We ran PET-OMat-S (machine-learned potential) on Ga3NP2 (I-4m2) (+1.5% biaxial strain in the (001) plane) and found that its average κ_L at room temperature is 21.52 W m-1 K-1, its κ_lat ⊥ c at room temperature is 23.06 W m-1 K-1 and its average lattice thermal conductivity of the isotopically pure crystal at room temperature is 22.02 W m-1 K-1. We ran PET-OMat-S (machine-learned potential) on tetragonal ordered Ga0.5Al0.5N (P4/mmm) and found that its average κ_L at room temperature is 18.17 W m-1 K-1, its κ_lat ⊥ c at room temperature is 19.30 W m-1 K-1, its κ_L,c(300 K) is 15.92 W m-1 K-1 and its average lattice thermal conductivity of the isotopically pure crystal at room temperature is 18.28 W m-1 K-1. When hexagonal CdTe is calculated with PET-OMat-S (machine-learned potential), the average κ_L at room temperature is 4.549 W m-1 K-1, the κ_lat ⊥ c at room temperature is 4.358 W m-1 K-1, the κ_L,c(300 K) is 4.931 W m-1 K-1 and the average lattice thermal conductivity of the isotopically pure crystal at room temperature is 4.616 W m-1 K-1. Experimentally, CdTe (F-43m) has a thermal conductivity of 0.06 W/(cm K) (300 K). Experimentally, CdTe (sphalerite, F-43m) has a thermal conductivity of 5.85 W/(m K) (300 K).